## Na2Zn2AsP (P-4m2)
vdW-DF-C09 results
remark: doubtful: the gap is so narrow that the bands may be inverted
electron effective mass m*: 0.02 m₀